First-principles data

1. monoclinic B2NAs [Pm], neutral nitrogen on the arsenic site (NAs) (site 1 of 3), supercell size: 24 atoms: DFT (PBEsol) average outward movement of the atoms coordinating the defect site -0.122 Å, maximum host-atom displacement 0.365 Å
2. cubic Ir2P [Fm-3m], neutral vacant iridium site (VIr), supercell size: 24 atoms: r2SCAN meta-GGA average outward movement of the atoms coordinating the defect site 0.007 Å, maximum host-atom displacement 0.055 Å
3. trigonal Al3AsSb2 [P3m1], neutral aluminum on the antimony site (AlSb) (site 1 of 4), supercell size: 48 atoms: DFT (PBE) average outward movement of the atoms coordinating the defect site -0.067 Å, maximum host-atom displacement 0.105 Å
4. hexagonal Y2MgTe4 [P-6m2], neutral vacant tellurium site (VTe) (4-fold site), supercell size: 28 atoms: DFT (PBE) average outward movement of the atoms coordinating the defect site -0.268 Å, maximum host-atom displacement 0.552 Å